First-principles data

Ga4C3 (R-3m, No. 166) by r2SCAN+D3(BJ)-ATM -> mean electron effective mass 0.21 electron masses
SnGeSeTe (P21/m) by optB88-vdW -> mean electron effective mass 0.20 electron masses
Li2SiO3 (Cc) by TASK -> mean electron effective mass 0.62 electron masses
MgTl2SiS4 (I-42m, No. 121) by SCAN+rVV10 -> mean electron effective mass 0.29 electron masses
GeInSbSe (P3m1) by EV93 (remark: doubtful) -> mean electron effective mass 0.13 electron masses
BeZn4SSe4 (R3m) by DFT-HSE06 -> mean electron effective mass 0.17 electron masses
cesium bromodichloride (P6_3/mmc, No. 194) by DFT-PBEsol -> mean electron effective mass 1.49 electron masses
CuCdI3 (C2/m, No. 12) by HSE06+D3(BJ) (remark: doubtful) -> mean electron effective mass 0.44 electron masses
Mg2BeP2 (P3m1) by TASK -> mean electron effective mass 0.57 electron masses
ordered Hg0.2Mg0.8S0.4Te0.6 (R3m, No. 160) by DFT-r2SCAN -> mean electron effective mass 0.16 electron masses
ZnGa2Se3S (Cm, No. 8) by DFT-PBEsol -> mean electron effective mass 0.14 electron masses
CaPbCl2I2 (P-1) by rVV10 -> mean electron effective mass 0.66 electron masses
ordered AlTe0.5Se0.5At (P-1, No. 2) by optB86b-vdW (remark: doubtful) -> mean electron effective mass 0.40 electron masses
LiNbO3-type magnesium metasilicate by DFT-PBEsol -> mean electron effective mass 0.43 electron masses
SrMgC4 (Cmmm, No. 65) by DFT (LDA) -> mean electron effective mass 0.50 electron masses
ordered Ca2SiSe3.5S0.5 (Pm, No. 6) by DFT-PBEsol -> mean electron effective mass 0.51 electron masses
HfRhBi (F-43m, No. 216) by DFT-PBEsol -> mean electron effective mass 0.12 electron masses
SrCdAsI (R-3m) by rVV10 -> mean electron effective mass 0.11 electron masses
K3SbS3 (R3m) by DFT-PBEsol (remark: doubtful) -> mean electron effective mass 0.76 electron masses
Rb2Li2SnO4 (C2/m) by DFT (LDA) -> mean electron effective mass 0.37 electron masses
ordered In0.125Ga0.375Al0.5As (R3m, No. 160) by MVS -> mean electron effective mass 0.35 electron masses
CaZn2O3 (Immm) by DFT-r2SCAN -> mean electron effective mass 0.31 electron masses
RbCdYBr3Cl3 (P1, No. 1) by LAK -> mean electron effective mass 0.62 electron masses
ordered ScSi0.5Ge0.5S3 (R3, No. 146) by rVV10 -> mean electron effective mass 1.41 electron masses